| Compound | Space group | Case | Functional | Remark | Result |
|---|---|---|---|---|---|
| HfZrO4 | P21 | interstitial Au, an ordered alloy | r²SCAN with HSE06 band edges | a lower state may be missing; spin-orbit coupling matters here, and is left out; less sure for a partly filled d or f shell; the carriers may be the host's own; an unsure finite-size correction; a charge may not be stable; the host's gap may be too narrow | trap level Et − Ev (4+/3+) 0.41 eV; trap depth Ec − Et (4+/3+) 5.30 eV |
| polar orthorhombic (Pca21) ZrO2 with Y on 3.12% of the cation sites and Cl on 1.56% of the anion sites | - | stress-free, one quasi-random Zr31YO63Cl cell | r²SCAN+rVV10 | - | cell volume per cation 34.35 Å³; average polar anion displacement relative to the fluorite structure 0.295 angstrom |